DFT results

We ran HSE06 on Al2Co4NiCr (R-3m) and found that its magnetization M is 0.76 μB per atom.

When Ti2Si2O7 (C2/m) ([010] axis strained uniaxially by +2.25%) is calculated with LDA, the magnetization M is 0.17 μB per atom.